First-principles data

According to hybrid DFT (HSE06), a V_{Ce} (q = 0) center (17-fold site) in rhombohedral Ce5Fe2B6 (R-3m) (52 atoms/cell) (remark: doubtful: this method may have relaxed the cell to another structure than the given one) has a N(E) within ~0.4 eV of EF of 0.539 states/eV per atom.
According to SOGGA, tetragonal SnPt23Al8 (P4/mmm) has a N(E) within ~0.4 eV of EF of 0.435 states/eV per atom.
According to DFT (PBEsol), a Si_{Pt} (q = 0) center (5-fold site) in tetragonal La2VPt3Si4 (P-4m2) (30 atoms/cell) has a N(E) within ~0.4 eV of EF of 0.509 states/eV per atom, a spin polarisation near the Fermi level of 24.97 %, a total magnetization of the cell of 4.197 Bohr magnetons and a maximum site-projected spin moment of 1.300 Bohr magnetons.
According to DFT (LDA), tetragonal Sr4CaZn (P4/mmm) has a N(E) within ~0.4 eV of EF of 1.035 states/eV per atom.
At the hybrid DFT (HSE06) level, a Sb_{Te} center (site 1 of 4) in trigonal TaMoSe2Te2 (P3m1) (1-in-12 replacement) shows a N(E) within ~0.4 eV of EF of 0.310 states/eV per atom and a spin polarisation near the Fermi level of -25.85 %.
According to hybrid DFT (HSE06), a Cu_{Pt} (q = 0) center (next to 4 Hf and 8 Pt) in tetragonal HfPt6Cu (P4/mmm) (32 atoms/cell) has a N(E) within ~0.4 eV of EF of 0.588 states/eV per atom.
At the DFT (LDA) level, monoclinic Ti5VC3N3 (Pm) shows a N(E) within ~0.4 eV of EF of 0.389 states/eV per atom.
According to DFT (r2SCAN), a H_{i} (q = 0) center in cubic IrPt3 (Pm-3m) (32 atoms/cell) has a N(E) within ~0.4 eV of EF of 1.304 states/eV per atom.